{"formula": "LaIr2B2C(112) surface", "sg": "I4/mmm", "case": "B termination above LaIr2C", "xc": "DFT (r2SCAN)", "Δz of surface B (positive away from the slab center) [Å]": -0.40}
{"formula": "Ba2CaPd3O6", "sg": "Fmmm", "xc": "r²SCAN with HSE06 band edges", "remark": "only lower bounds", "p-type pinning energy E_pin(p) − E_VBM [eV]": -0.78, "n-type doping limit below the CBM [eV]": 1.30}
{"formula": "rubidium zirconium phosphate", "sg": "R-3c", "case": "O interstitial, in the growth environment that most promotes this defect", "xc": "r²SCAN with HSE06 band edges", "formation energy for EF in the middle of the band gap [eV]": 2.73}
{"formula": "Ti6Ga2O(111) surface", "sg": "Fm-3m", "case": "Ti3Ga termination above Ti3Ga, from the bulk band edges", "xc": "DFT (r2SCAN)", "ionisation energy [eV]": 4.47}
{"formula": "Fe2B7(100) surface", "sg": "Pbam", "case": "Fe termination above 3 B", "xc": "DFT (r2SCAN)", "isotropic part of the surface stress tensor (positive for tension) [N/m]": 5.3}
{"formula": "wurtzite aluminium nitride", "sg": "P6_3mc", "case": "complex of H in an interstitial position and a substitutional Mg impurity at the Al site", "xc": "hybrid DFT (HSE06)", "binding energy (Mg_{Al}^{×} + H_{i}^{•} ⇌ (Mg_{Al}–H_{i})^{•}, energy released on pairing) [eV]": 0.59, "binding energy (Mg_{Al}′ + H_{i}^{•} ⇌ (Mg_{Al}–H_{i})^{×}, energy released on pairing) [eV]": 1.15, "binding energy (Mg_{Al}′ + H_{i}′ ⇌ (Mg_{Al}–H_{i})′′, energy released on pairing) [eV]": -0.41}
{"formula": "BiSnSbO6", "sg": "P312", "case": "Sn on Bi's site, in the growth that favours it most", "xc": "r²SCAN with HSE06 band edges", "remark": "further charges may be stable", "formation energy for EF in the middle of the band gap [eV]": 1.53}
{"formula": "4H-carborundum", "case": "complex of a Si-on-C antisite defect and a substitutional Ge impurity at the Si site", "xc": "hybrid DFT (HSE06)", "remark": "Ge_Si–Si_C(+1) can rearrange into a lower defect", "M_tot (q = +1) [μB]": 1}